Compound; Symmetry; Case; Theory; Remark; Result
Ba1 Fe1 La2 S5; I4/mcm, no. 140; chromium incorporated on the iron sublattice (Cr_Fe), 1/4 substitution; r2SCAN; -; ΔE_sub -0.28 eV
Ga1 Mg14 Sn1; P-6m2, no. 187; neutral vacancy on the magnesium sublattice (V_Mg) (next to 2 Ga and 10 Mg), 32-atom cell, chemical potentials of the pure elements; r2SCAN+rVV10; doubtful: it includes the strain energy of another functional's geometry; defect formation enthalpy ΔHf 0.78 eV
Ag1 Mo6; Fmmm, no. 69; (010)-oriented surface, slab thickness = 8.8 Å; r2SCAN; -; "average nearest-neighbor distance 2.639 Å; z_max − z_min of the slab's atomic positions 6.899 Å; smallest interatomic separation 2.511 Å"
Li2ThTl2S4; C2/m; neutral Tl interstitial, 36-atom cell; HSE06; -; "computed largest energy gap near the Fermi level 1.865 eV; computed occupied-unoccupied gap 0.000 eV"